Simulation summary

Substitutional F on the O site (F_O) (site 2 of 3) in MgO6Zn5 [P31m, no. 157] (1 of 18 replaced) was studied in PBE+D3(BJ), where its substitution energy E_sub equals 0.23 eV. rhombohedral Al4C3 was studied in r2SCAN (remark: doubtful: it includes the strain energy of another functional's geometry), where its formation energy from the elements equals -0.28 eV per atom. Experimentally, Al4C3 (R-3m) has a formation enthalpy of -208 kJ/mol (trigonal, 298.15 K). Substitutional Au on the Ag site (Au_Ag) in AgLu2Tl [Fm-3m, no. 225] (with 25% gold) was studied in WC, where its DOS within ~0.4 eV of E_F equals 0.719 states/eV per atom. Within GFN1-xTB (tight binding), ordered Al0.5Ga0.5Sb0.25As0.75 [Cmm2, no. 35] is found to have a polycrystalline longitudinal elastic wave velocity v_l of 4.393 km/s, a v_t (polycrystal) of 2.198 km/s and an elastic-constant Debye temperature T_D of 254.8 K.